DFT results

gaseous [InH2(vinyl)]2
functional: PBE0-D3(BJ)
shortest In–H bond distance between the central atom and a ligand: 1.709 Å
longest In-H bond length, centre to ligand: 1.968 Å
R(In-C), central atom-ligand: 2.130 Å
IAO charge on the central In: 0.62 e
Bader charge of the central In atom: 1.17 e
through-space distance between the two central atoms: 2.951 Å

gaseous InH3(CO)⁺, doublet, in loosely held pieces, cation of: carbonyltrihydridoindium
functional: ωB97X-D3(BJ)
minimum internuclear distance r_min(In–H): 1.665 Å
d(In–C): 2.607 Å

gaseous InH2F⁺, doublet, rearranged, cation of: fluorodihydridoindium
functional: ωB97X-D3(BJ)
minimum internuclear distance r_min(In–H): 1.784 Å
d(In–F): 2.497 Å

gaseous InH3(SMe2)⁺, doublet, in loosely held pieces, cation of: (dimethyl sulfide)trihydridoindium
functional: ωB97X-D3(BJ)
remark: DFT may falsely share the charge between the ion's pieces
minimum internuclear distance r_min(In–H): 1.697 Å
d(In–S): 3.722 Å

gaseous InH2(OMe)
functional: PBE0-D3(BJ)
shortest In–H bond distance between the central atom and a ligand: 1.704 Å
longest In-H bond length, centre to ligand: 1.714 Å
R(In-O), central atom-ligand: 1.988 Å
IAO charge on the central In: 0.85 e
Bader charge of the central In atom: 1.32 e

gaseous InH2(PH3)⁻, singlet, anion of: dihydrido(phosphine)indium
functional: ωB97X-D3(BJ)
distance from the In centre to the nearest ligand H atom: 1.882 Å
longest In(center)–H(ligand) distance: 1.921 Å
d(In–P): 2.887 Å
H–In–H angle: 92 °
θ_min(H–In–P): 62 °
largest H–In–P bond angle: 83 °

gaseous InH3(SMe2)
functional: PBE0-D3(BJ)
shortest In–H bond distance between the central atom and a ligand: 1.732 Å
longest In-H bond length, centre to ligand: 1.746 Å
R(In-S), central atom-ligand: 2.721 Å
IAO charge on the central In: 0.33 e
Bader charge of the central In atom: 1.07 e